Q: What does HSE06 give for magnesium cadmium zinc sulfide (MgCd2ZnS4) (Pm, monoclinic)?
A: The density is 3.942 g/cm³, the mean distance to the nearest neighbour is 2.427 Å, the lattice constant a is 6.585 Å, the lattice constant b is 4.035 Å, the lattice constant c is 7.018 Å and the β of the conventional cell is 90.12 °.

Q: What does N12 give for cesium potassium bromide (CsK2Br3) (P-3m1, trigonal)?
A: The volume is 40.3 Å³ per atom.

Task: estimate the r²SCAN result for cesium silver arsenide (Cs2AgAs) (Cmcm, orthorhombic) (+4.5% biaxial strain in the (001) plane).
Answer: lattice constant a 11.68 Å, lattice constant b 8.554 Å, lattice constant c 6.226 Å, density 4.790 g/cm³, mean distance to the nearest neighbour 3.176 Å and shortest distance from Ag to its first shell of neighbours 2.554 Å

Q: What does r²SCAN give for strontium calcium zirconium oxide (SrCaZr2O6) (Pmc2_1, orthorhombic)?
A: The formation energy is -3.59 eV per atom.

Q: What does r²SCAN give for barium strontium platinum iodide (BaSr3Pt2I2) (Pm, monoclinic)?
A: The transverse speed of sound in a polycrystal is 1.495 km/s and the elastic Debye temperature is 153.7 K.

Task: estimate the r²SCAN result for cadmium thallium chloride (CdTl2Cl2) (I4/mmm, tetragonal).
Answer: calculated smallest direct gap 2.203 eV

Q: What does WC give for antifluorite Li2O (+0.5% uniaxial strain along [001])?
A: The energy relative to the unstrained cell is 0.103 meV/atom and the uniaxial stress, positive in tension is 0.984 GPa.

Task: estimate the PET-OMat-S (machine-learned potential) result for Pb3SeTe2 (C2/c, monoclinic).
Answer: volume 33.6 Å³ per atom

Q: What does DD-r2SCANH+SOC give for barium lanthanum hydride (BaLaH5) (C2/c, monoclinic)?
A: The calculated smallest direct gap is 3.951 eV.

Task: estimate the BEEF-vdW result for rubidium potassium calcium hydride (RbKCaH4) (I4mm, tetragonal).
Answer: volume 21.3 Å³ per atom

Q: What does PET-MAD-S 1.6 (machine-learned potential) give for scandium gallium aluminum nitride (ScGaAl2N4) (Pm, monoclinic) (at 8 GPa)?
A: The volume is 11.1 Å³ per atom.

Task: estimate the r²SCAN result for Li7TaO6 (R3) (-0.75% biaxial strain in the (11-20) plane) (remark: without LO-TO splitting).
Answer: highest zone-center phonon 763 cm⁻¹

Task: estimate the r²SCAN result for CdIn2SiO6 (R-3, rhombohedral).
Answer: hole mass (harmonic mean over directions) 1.585 m_e

Q: What does r²SCAN give for rubidium lithium magnesium selenide (RbLiMgSe2) (I-4m2, tetragonal)?
A: The hole mass (harmonic mean over directions) is 1.105 m_e.

Task: estimate the PET-OMat-S+D3(BJ) (machine-learned potential) result for GeBiSe3 (R-3, rhombohedral) (on the lattice of SiBiSe3) (remark: without LO-TO splitting).
Answer: highest zone-center phonon 308 cm⁻¹

Task: estimate the HSE06 result for the Hf-Co compound Hf4Co (I4/m, tetragonal) (at 6 GPa).
Answer: density of states within about 0.2 eV of the Fermi level 0.678 states/eV per atom

Q: What does r²SCAN give for cesium rubidium aluminum sulfide (CsRbAl2S4) (C2, monoclinic) (-3% uniaxial strain along [010])?
A: The longest distance from Rb to its first shell of neighbours is 3.734 Å and the mean transverse strain is 0.830 %.

Task: estimate the WC result for the Pt-Cu-In compound PtCu2In (I-4m2, tetragonal).
Answer: density of states within about 0.2 eV of the Fermi level 0.336 states/eV per atom and mean Fermi velocity 8.395 10⁵ m/s

Task: estimate the r²SCAN result for orthorhombic RuB2 (+2.25% shear strain between [001] and [100]).
Answer: mean distance to the nearest neighbour 1.932 Å, shortest distance from B to its first shell of neighbours 1.819 Å and longest distance from B to its first shell of neighbours 1.892 Å

Task: estimate the HISS result for RuRh3Al4 (P4/mmm) (on the lattice of RuCo3Al4).
Answer: density of states within about 0.2 eV of the Fermi level 0.117 states/eV per atom

Task: estimate the DD-RSH-CAM result for magnesium scandium aluminum sulfide (MgScAlS4) (Imma, orthorhombic).
Answer: calculated smallest direct gap 2.595 eV

Task: estimate the r²SCAN result for Mg5S3Se2 (Cm, monoclinic) (+1.2% biaxial strain in the (001) plane).
Answer: volume 24.3 Å³ per atom

Task: estimate the HSE06+D3 result for InSiTe3 (P-31m, trigonal) (-1.6% uniaxial strain along [1-100]).
Answer: mean transverse strain 0.366 %

Q: What does GGA-PBEsol give for nickel aluminum oxide (NiAlO3) (R-3, rhombohedral)?
A: The density of states within about 0.2 eV of the Fermi level is 0.481 states/eV per atom, the spin polarisation near the Fermi level is 99.99 %, the elastic constant C11 is 346.6 GPa, the elastic constant C12 is 217.4 GPa, the elastic constant C13 is 152.3 GPa and the elastic constant C33 is 364.4 GPa.